1. MgCd2CuO4 (space group Cmmm, #65): HSE06 (remark: doubtful) orientationally averaged effective hole mass (harmonic average) 0.737 m_0
2. ilmenite-type ZnSiO3: rigid-ion Morse (force field) Hill-averaged shear modulus G_H 80.91 GPa, modulus of elasticity (Hill average) 213.8 GPa, elastic modulus C11 378.6 GPa, elastic modulus C12 166.1 GPa, elastic modulus C13 83.59 GPa, elastic modulus C33 376.6 GPa
3. Mg14YSn (space group P-6m2), neutral Mg vacancy (next to 10 Mg and 2 Sn), 32-atom cell, from the pure elements: PBEsol (remark: doubtful) formation enthalpy 0.85 eV
4. LaCo2 (space group P6/mmm, #191): HISS (remark: doubtful: the cells may be in different spin or electronic states, so their differences needn't come from the stated change) net spin moment 0.79 μ_B/atom
5. B11 TiAu, zirconium on the gold site, site fraction 1/16: HISS density of states within about 0.4 eV of the Fermi energy 0.412 states/eV per atom
6. Hf4C3N, (110)-oriented film, thickness ≈ 11 Å, indexed as {100} in the underlying cubic cell, O substituted for the outermost C: PBEsol density of states within about 0.2 eV of the Fermi energy 0.418 states/eV per atom
7. TiNiCo2Al10 (space group I4/mmm, #139): PBEsol density of states within about 0.4 eV of the Fermi energy 0.427 states/eV per atom
8. Zr4NbN4 (space group I4/m, #87): HSEsol calculated VBM–CBM gap 0.00 eV